Simulation summary

## unsupported (101) nanosheet comprising 3 cationic layers of t-ZrO₂ (P42/nmc), indexing cell: 3.6 × 3.6 × 5.2 Å, surface substitution: O → 2 F, count on each face: 4 per 45 Å² cell
r²SCAN+rVV10 results
remark: not checked against measurements; it may have no barrier to the lower form; only metastable
average bond distance of surface fluorine coordinated by 1 cation: 1.88 angstrom
avg. Bader charge of surface F (1-fold cation-coordinated): -0.64 e
avg. bond length of surface F (CN = 3): 2.20 angstrom
average net atomic charge (Bader) of surface fluorine with 3 cation neighbors: -0.77 e
avg. bond length of surface O (CN = 3): 2.16 angstrom
average net atomic charge (Bader) of surface oxygen with 3 cation neighbors: -1.33 e